[PBEsol+U] Y2MgRhO6 in P2_1/c: ion-clamped dielectric constant = 7.67, lattice contribution to the permittivity ε_latt = 11.9, refraction index = 2.77, birefringence magnitude = 0.377, below-gap reflectance = 0.220, electronic polarizability αe = 18.5 Å³ per formula unit
[r²SCAN] Na3VO4·3H2O in R3: ion-clamped dielectric constant = 2.64, lattice contribution to the permittivity ε_latt = 4.04, refraction index = 1.63, birefringence magnitude = 0.031, below-gap reflectance = 0.057, electronic polarizability αe = 13.4 Å³ per formula unit
[r²SCAN and r²SCAN+rVV10] BiAsS3 in Pnma (remark: has imaginary modes): ion-clamped dielectric constant = 10.8, refraction index = 3.28, birefringence magnitude = 0.052, below-gap reflectance = 0.284, electronic polarizability αe = 22.6 Å³ per formula unit, frequency of the highest polar LO mode = 371 1/cm
[r²SCAN] CsC3ON3 in P2_1/c: ion-clamped dielectric constant = 2.63, lattice contribution to the permittivity ε_latt = 2.45, refraction index = 1.62, birefringence magnitude = 0.281, below-gap reflectance = 0.056, electronic polarizability αe = 12.0 Å³ per formula unit
[r²SCAN and HSE06] Ca2CuF8 in C2/m: ion-clamped dielectric constant = 2.97, lattice contribution to the permittivity ε_latt = 4.06, refraction index = 1.72, birefringence magnitude = 0.148, below-gap reflectance = 0.070, electronic polarizability αe = 13.4 Å³ per formula unit
[r²SCAN] cotunnite-type BaH2: ion-clamped dielectric constant = 3.94, lattice contribution to the permittivity ε_latt = 6.52, refraction index = 1.99, birefringence magnitude = 0.038, below-gap reflectance = 0.109, electronic polarizability αe = 6.56 Å³ per formula unit
[r²SCAN] Sr2TaN3 in C2/c: ion-clamped dielectric constant = 5.30, lattice contribution to the permittivity ε_latt = 8.83, refraction index = 2.30, birefringence magnitude = 0.064, below-gap reflectance = 0.155, electronic polarizability αe = 15.0 Å³ per formula unit
[HSE06] MnFeO(BO3) in Pnma: ion-clamped dielectric constant = 4.43, refraction index = 2.10, birefringence magnitude = 0.051, below-gap reflectance = 0.127, electronic polarizability αe = 9.07 Å³ per formula unit
[r²SCAN and HSE06] Cs4Cu3F10 in C2: ion-clamped dielectric constant = 2.32, lattice contribution to the permittivity ε_latt = 4.65, refraction index = 1.52, birefringence magnitude = 0.027, below-gap reflectance = 0.043, electronic polarizability αe = 22.8 Å³ per formula unit
[r²SCAN] SnNb2O6 in R3m: ion-clamped dielectric constant = 5.49, lattice contribution to the permittivity ε_latt = 63.2, refraction index = 2.34, birefringence magnitude = 0.017, below-gap reflectance = 0.161, electronic polarizability αe = 17.9 Å³ per formula unit
[HSE06] Ga5P3Te2S in Pmm2: ion-clamped dielectric constant = 8.61, refraction index = 2.93, birefringence magnitude = 0.057, below-gap reflectance = 0.242, electronic polarizability αe = 44.5 Å³ per formula unit
[r²SCAN and r²SCAN+rVV10] spinel Y2MgSe4: ion-clamped dielectric constant = 5.60, lattice contribution to the permittivity ε_latt = 6.53, refraction index = 2.37, birefringence magnitude = 0.000, below-gap reflectance = 0.165, electronic polarizability αe = 28.1 Å³ per formula unit
[r²SCAN and r²SCAN+rVV10] BaZnCl4 in Pbcn: ion-clamped dielectric constant = 2.92, lattice contribution to the permittivity ε_latt = 4.91, refraction index = 1.71, birefringence magnitude = 0.017, below-gap reflectance = 0.069, electronic polarizability αe = 15.6 Å³ per formula unit
[r²SCAN and r²SCAN+rVV10] C7H3KN2O6 in C2/c: ion-clamped dielectric constant = 2.76, lattice contribution to the permittivity ε_latt = 1.41, refraction index = 1.66, birefringence magnitude = 0.365, below-gap reflectance = 0.062, electronic polarizability αe = 19.1 Å³ per formula unit
[HSE06] MgCoF5 in C2/c: ion-clamped dielectric constant = 2.32, refraction index = 1.52, birefringence magnitude = 0.071, below-gap reflectance = 0.043, electronic polarizability αe = 6.10 Å³ per formula unit
[r²SCAN] type-II clathrate Si: ion-clamped dielectric constant = 9.28, lattice contribution to the permittivity ε_latt = 0.01, refraction index = 3.05, birefringence magnitude = 0.000, below-gap reflectance = 0.256, electronic polarizability αe = 4.08 Å³ per formula unit [expt.: Si (diamond, Fd-3m): electronic permittivity = 11.7 (300 K), refractive index = 3.45 (298 K)]
[HSE06] MoSeS in P-6m2: ion-clamped dielectric constant = 12.1, refraction index = 3.48, birefringence magnitude = 1.439, below-gap reflectance = 0.306, electronic polarizability αe = 10.9 Å³ per formula unit
[HSE06] La2Si3O9 in C2/m: ion-clamped dielectric constant = 3.53, refraction index = 1.88, birefringence magnitude = 0.062, below-gap reflectance = 0.093, electronic polarizability αe = 17.2 Å³ per formula unit
[r²SCAN] Sr3ScIrO6 in R-3c: ion-clamped dielectric constant = 4.55, lattice contribution to the permittivity ε_latt = 8.83, refraction index = 2.13, birefringence magnitude = 0.266, below-gap reflectance = 0.131, electronic polarizability αe = 19.5 Å³ per formula unit
[r²SCAN+U and HSE06] SrNi2F6 in P-31m: ion-clamped dielectric constant = 2.17, lattice contribution to the permittivity ε_latt = 3.62, refraction index = 1.47, birefringence magnitude = 0.027, below-gap reflectance = 0.037, electronic polarizability αe = 8.36 Å³ per formula unit
[HSE06] La4N2Se3 in C2/c: ion-clamped dielectric constant = 6.44, refraction index = 2.54, birefringence magnitude = 0.065, below-gap reflectance = 0.189, electronic polarizability αe = 34.9 Å³ per formula unit
[r²SCAN] BaSnGe3O9 in P-6c2: ion-clamped dielectric constant = 3.03, lattice contribution to the permittivity ε_latt = 5.80, refraction index = 1.74, birefringence magnitude = 0.005, below-gap reflectance = 0.073, electronic polarizability αe = 20.6 Å³ per formula unit
[r²SCAN and HSE06] Cs2TcF6 in P-3m1: ion-clamped dielectric constant = 2.33, lattice contribution to the permittivity ε_latt = 3.77, refraction index = 1.53, birefringence magnitude = 0.030, below-gap reflectance = 0.043, electronic polarizability αe = 12.4 Å³ per formula unit
[r²SCAN+U and HSE06] LiMnFeF6 in P321: ion-clamped dielectric constant = 2.45, lattice contribution to the permittivity ε_latt = 5.58, refraction index = 1.57, birefringence magnitude = 0.011, below-gap reflectance = 0.049, electronic polarizability αe = 8.05 Å³ per formula unit
[HSE06] FeAs4 in C2/m: ion-clamped dielectric constant = 16.2, refraction index = 4.02, birefringence magnitude = 0.128, below-gap reflectance = 0.362, electronic polarizability αe = 18.0 Å³ per formula unit
[r²SCAN] natrite (Na2CO3) (remark: has imaginary modes): ion-clamped dielectric constant = 2.27, refraction index = 1.51, birefringence magnitude = 0.145, below-gap reflectance = 0.041, electronic polarizability αe = 4.79 Å³ per formula unit, frequency of the highest polar LO mode = 1569 1/cm [expt.: refractive index = 1.535 (powder)]
[r²SCAN] BaYMgNbO6 in P1: ion-clamped dielectric constant = 4.31, lattice contribution to the permittivity ε_latt = 16.2, refraction index = 2.08, birefringence magnitude = 0.053, below-gap reflectance = 0.122, electronic polarizability αe = 16.0 Å³ per formula unit
[HSE06] orthorhombic perovskite BaHfS3: ion-clamped dielectric constant = 7.04, refraction index = 2.65, birefringence magnitude = 0.014, below-gap reflectance = 0.205, electronic polarizability αe = 19.7 Å³ per formula unit
[HSE06] CsNaTiF6 in Pbcm: ion-clamped dielectric constant = 2.11, refraction index = 1.45, birefringence magnitude = 0.010, below-gap reflectance = 0.034, electronic polarizability αe = 9.66 Å³ per formula unit
[r²SCAN] Ba2HfZrO6 in Fm-3m: ion-clamped dielectric constant = 4.41, lattice contribution to the permittivity ε_latt = 40.2, refraction index = 2.10, birefringence magnitude = 0.000, below-gap reflectance = 0.126, electronic polarizability αe = 18.7 Å³ per formula unit
[r²SCAN] Rb3Sc(OH)6 in R-3c (remark: has imaginary modes): ion-clamped dielectric constant = 2.50, refraction index = 1.58, birefringence magnitude = 0.022, below-gap reflectance = 0.051, electronic polarizability αe = 17.0 Å³ per formula unit, frequency of the highest polar LO mode = 3808 1/cm
[HSE06] PdSeO3 in C2/m: ion-clamped dielectric constant = 4.18, refraction index = 2.05, birefringence magnitude = 0.290, below-gap reflectance = 0.118, electronic polarizability αe = 8.93 Å³ per formula unit